First-principles data

Within r2SCAN meta-GGA, RuHfBr6 (space group P-31m) (remark: doubtful) is found to have an electron effective mass m* of 1.53 m₀. Within r2SCAN meta-GGA, MnBa2P2O8 (space group C2/m) (+1.6% biaxial strain in the (001) plane) is found to have an electron effective mass m* of 1.25 m₀.